[r2SCAN+rVV10] a shorted capacitor of polar (Pca21) Hf0.5Zr0.5O2 (001) between Si-ended CoSi2(001) electrodes, 8 cation planes thick, ordered alloy, fluorite-type CoSi2 strained to fit the film, abrupt single-domain model, polarization counted from cubic fluorite, with 1/2 F added for each outermost cation at its top interface, polarized away from the top interface, at the interface that the polarization points away from (remark: not checked against measurements; the electrode is strained by up to 5.1%; an electrode reconstructed): areal number density of film Zr to electrode Si contacts = 3.8 per nm², minimum distance between Zr in the film and Si in the electrode = 3.11 Å, average Zr–Si contact length (Zr in the film, Si in the electrode) = 3.11 Å, areal number density of film Hf to electrode Si contacts = 3.8 per nm², minimum distance between Hf in the film and Si in the electrode = 3.36 Å, average Hf–Si contact length (Hf in the film, Si in the electrode) = 3.36 Å